Simulation summary

Task: estimate the r2SCAN result for BaInMg (space group P4/nmm).
Answer: first-neighbor distance r(Mg–In) 3.02 Å and first-neighbor distance r(Ba–In) 3.69 Å

Task: estimate the r2SCAN+rVV10 result for BiNiZr (space group Pmma).
Answer: shortest Ni–Ni bond length 2.44 Å, first-neighbor distance r(Zr–Ni) 2.67 Å and first-neighbor distance r(Ni–Bi) 2.72 Å

Task: estimate the r2SCAN result for columbite-type CdO$_{6}$V$_{2}$.
Answer: first-neighbor distance r(V–O) 1.65 Å and first-neighbor distance r(Cd–O) 2.22 Å

Q: What does r2SCAN give for AlCuMg$_{30}$O$_{32}$ (space group P4/mmm)?
A: The first-neighbor distance r(Al–O) is 1.96 Å, the first-neighbor distance r(Mg–O) is 1.97 Å and the first-neighbor distance r(Cu–O) is 2.20 Å.

Q: What does r2SCAN+rVV10 give for As$_{4}$La$_{8}$Se$_{3}$ (space group C2/m)?
A: The first-neighbor distance r(La–As) is 3.00 Å and the first-neighbor distance r(La–Se) is 3.05 Å.

Q: What does r2SCAN give for Ca2Mg3Au2Ga (space group Cm)?
A: The first-neighbor distance r(Mg–Au) is 2.72 Å, the first-neighbor distance r(Au–Ga) is 2.75 Å and the first-neighbor distance r(Ca–Au) is 2.99 Å.

Task: estimate the r2SCAN+rVV10 result for RbSe$_{4}$TaTl$_{2}$ (space group I$\bar{4}$2m).
Answer: first-neighbor distance r(Ta–Se) 2.40 Å, first-neighbor distance r(Tl–Se) 3.18 Å and first-neighbor distance r(Rb–Se) 3.42 Å

Task: estimate the r2SCAN result for In$_{2}$IrSc$_{8}$ (space group Immm).
Answer: first-neighbor distance r(Sc–Ir) 2.59 Å, first-neighbor distance r(Sc–In) 3.09 Å and shortest Sc–Sc bond length 3.14 Å